[r2SCAN meta-GGA] TiNiC in P-62m: reflectance (450 nm) = 47 %, reflectance (550 nm) = 43 %, reflectance (633 nm) = 50 %, reflectance (650 nm) = 51 %
[r2SCAN meta-GGA] OsLi₅O₅ in C2/m: electron mass (along b) = 0.65 m_e, electron mass (along a) = 13 m_e
[r2SCAN meta-GGA] Au₄LaBa₃ in Pm: mean Bader basin volume (Ba) = 29.0 Å³, mean Bader basin volume (La) = 25.8 Å³, mean Bader basin volume (Au) = 35.2 Å³
[r2SCAN+rVV10] SrBaK₂Br₆ in P2₁/c: formation energy = -2.24 eV per atom
[r2SCAN meta-GGA] Al₆AuLa₂Ge₄ in R3̄m: bulk modulus = 83 GPa
[r2SCAN meta-GGA] Al₂Ir₂CoCrZr₂ in P4̄m2: electrons per atom (filled shells, Zr 4d) = 3.2, band centre from the Fermi level (filled shells, Zr 4d) = -3.04 eV, electrons per atom (filled shells, Cr 3d) = 5.0, band centre from the Fermi level (filled shells, Cr 3d) = -2.47 eV, electrons per atom (filled shells, Co 3d) = 7.8, band centre from the Fermi level (filled shells, Co 3d) = -2.12 eV
[r2SCAN meta-GGA] Re₂Sc₅C₇ in Cmmm: elastic constant (C44) = 135 GPa, elastic constant (C55) = 77.8 GPa, elastic constant (C66) = 97.0 GPa
[r2SCAN meta-GGA] La2ZnTi3O10 in I-4m2: shear modulus = 72.9 GPa, Young's modulus = 189 GPa, Poisson ratio = 0.29, density = 5.46 g/cm³, hydrostatic bulk modulus = 140 GPa, universal anisotropy index = 1.1